Simulation summary

amorphous InGaZnO4 with a low mass density of 4.75 g cm⁻³, O atom (bonded to 1 Ga and 2 Zn; 3.13 Å from the defect) at an O vacancy holding two H (charge 0; as two H on metals; the missing O was bonded to 1 In, 1 Ga and 1 Zn; nearest metals Ga at 2.0 Å, Zn at 2.2 Å, In at 2.2 Å, Ga at 3.0 Å and Zn at 3.7 Å) / HSE06 on r2SCAN geometries (remark: such values missed their lab check; a learned potential made the glass) / ¹⁷O quadrupole coupling C_Q (eQV_zz/h): 5.66 MHz